{"formula": "monoclinic MnV₄O₅", "sg": "C2/m, no. 12", "case": "transition: Néel", "xc": "HSE06 fit to orders", "MFA antiferromagnetic ordering temperature T_N by total-energy mapping with the HSE06 hybrid functional [K]": 963, "Weiss temperature θ from exchange constants fitted to HSE06 spin-configuration energies [K]": -1572, "HSE06 spin-wave bandwidth from exchange constants fitted to magnetic orderings [meV]": 205, "HSE06 magnon velocity vm by the energy-mapping method [km/s]": 32.2}
{"formula": "Fe3O4", "sg": "Cc", "case": "transition: Néel", "xc": "HSE06 fit to orders", "MFA antiferromagnetic ordering temperature T_N by total-energy mapping with the HSE06 hybrid functional [K]": 795, "Weiss temperature θ from exchange constants fitted to HSE06 spin-configuration energies [K]": -619}
{"formula": "rhombohedral NiCr₃O₆", "sg": "R3, no. 146", "case": "transition: Néel", "xc": "HSE06 fit to orders", "MFA antiferromagnetic ordering temperature T_N by total-energy mapping with the HSE06 hybrid functional [K]": 190, "Weiss temperature θ from exchange constants fitted to HSE06 spin-configuration energies [K]": -13}
{"formula": "monoclinic Li₃YMn₂Zr₂N₆", "sg": "Cm, no. 8", "case": "transition: Néel", "xc": "HSE06 fit to orders", "MFA antiferromagnetic ordering temperature T_N by total-energy mapping with the HSE06 hybrid functional [K]": 879, "Weiss temperature θ from exchange constants fitted to HSE06 spin-configuration energies [K]": -958, "HSE06 spin-wave bandwidth from exchange constants fitted to magnetic orderings [meV]": 90, "HSE06 magnon velocity vm by the energy-mapping method [km/s]": 34.2}
{"formula": "orthorhombic LaTiO₃", "sg": "Pnma, no. 62", "case": "transition: Néel", "xc": "HSE06 fit to orders", "MFA antiferromagnetic ordering temperature T_N by total-energy mapping with the HSE06 hybrid functional [K]": 47, "Weiss temperature θ from exchange constants fitted to HSE06 spin-configuration energies [K]": -35, "HSE06 spin-wave bandwidth from exchange constants fitted to magnetic orderings [meV]": 27, "HSE06 magnon velocity vm by the energy-mapping method [km/s]": 13.9}
{"formula": "CuNiO2", "sg": "I41/amd", "case": "transition: Néel", "xc": "HSE06 fit to orders", "MFA antiferromagnetic ordering temperature T_N by total-energy mapping with the HSE06 hybrid functional [K]": 394, "Weiss temperature θ from exchange constants fitted to HSE06 spin-configuration energies [K]": -229, "HSE06 spin-wave bandwidth from exchange constants fitted to magnetic orderings [meV]": 246, "HSE06 magnon velocity vm by the energy-mapping method [km/s]": 28.7}
{"formula": "trigonal Cr₂Mo₄O₉", "sg": "P-3c1, no. 165", "case": "transition: Néel", "xc": "HSE06 fit to orders", "MFA antiferromagnetic ordering temperature T_N by total-energy mapping with the HSE06 hybrid functional [K]": 2085, "Weiss temperature θ from exchange constants fitted to HSE06 spin-configuration energies [K]": -1754, "HSE06 spin-wave bandwidth from exchange constants fitted to magnetic orderings [meV]": 374, "HSE06 magnon velocity vm by the energy-mapping method [km/s]": 42.8}